Computed values

Q: What does PBE+D3(BJ) give for Bi substituting for Se (site 3 of 3) in Pt3SSe3Te2 in P3m1 (1 in 12)?
A: The substitution energy is 0.35 eV.

Q: What does PBE give for FeCo2 in P-3m1?
A: The cell volume per atom is 11.3 Å³/atom.

Q: What does PET-OMat-S (machine-learned potential) give for Ga4P3As in Amm2?
A: The formation energy from the elements is -0.39 eV per atom.

Q: What does PBE+D3(BJ) give for a sheet of HfZrP2Cl2 in Pm (2 layers) (remark: doubtful)?
A: The EA is 5.37 eV.

As measured, undoped PbS (Fm-3m) has a band gap of 0.4 eV (298 K).
Q: What does PBE give for Sb substituting for Pb in PbS in I4/mmm (under -0.5% of biaxial strain in the (001) plane, 25% Sb)?
A: The calculated largest eigenvalue gap in the neighborhood of the Fermi level is 0.345 eV and the calculated HOMO-LUMO energy gap ΔE_HL is 0.000 eV.

Q: What does MACE-MPA-0 (machine-learned potential) give for Ni2Cu5 in C2/m?
A: The lowest zone-center optical phonon frequency (negative if imaginary) is 108.9 cm⁻¹.

Q: What does LDA give for GeBiSbSe4 in R3m (remark: doubtful)?
A: The electron effective mass m* is 0.17 m₀.

Q: What does PBE give for Ga at the Si position (site 1 of 3) in Si3GeO8 in P1 (substitution level 1/6)?
A: The unit-cell edge length a is 5.060 Å, the unit-cell parameter b is 7.200 Å, the c lattice constant is 7.341 Å, the ⟨d⟩ from the doped site to its 4 NNs is 1.839 Å and the relative change in volume per atom is 2.332 %.

Q: What does PBE give for a neutral S interstitial in InGaS3 in R3c (30-atom cell)?
A: The maximum host-atom displacement is 0.645 Å.

Task: estimate the r2SCAN+rVV10 result for a sheet of germanium disulfide (GeS2) in P4_2/nmc (1 monolayer).
Answer: EA 4.06 eV

Task: estimate the HSE03 result for a neutral O vacancy defect (next to 1 Ge, 1 Hf and 1 Sn) in Hf2SnGeO8 in Immm (36-atom supercell).
Answer: calculated largest eigenvalue gap in the neighborhood of the Fermi level 2.108 eV and calculated HOMO-LUMO energy gap ΔE_HL 2.108 eV

Q: What does WC give for a sheet of antimony telluride (Sb2Te3) in R-3m (layer count 3)?
A: The EA is 4.38 eV.

Task: estimate the Stillinger-Weber (force field) result for a sheet of Mo3TeSe5 (remark: doubtful: the cell and its end members may not have kept one structure).
Answer: mixing enthalpy ΔH_mix with respect to MoTe2 and MoSe2 in the same 2D structure 9.800 meV atom⁻¹

Task: estimate the PET-OMat-S+D3(BJ) (machine-learned potential) result for Cd3ZnSeS3 in Pmm2.
Answer: K_0 59 GPa

Task: estimate the PBEsol result for a neutral Ca vacancy defect in cubic perovskite cesium calcium fluoride in Pm-3m (relative to the pure elements, supercell of 35 atoms).
Answer: defect formation energy 13.69 eV

Q: What does r²SCAN give for Sr at the Ba position in 2H-barium cobaltite in P6_3/mmc (Sr doping level: 16.7%) (remark: doubtful: the cells may differ in a second way, such as a distortion that only some of them made, so their differences needn't come from the stated change)?
A: The electronic DOS in a window of about ±0.4 eV centered on the Fermi energy is 0.348 states/eV per atom.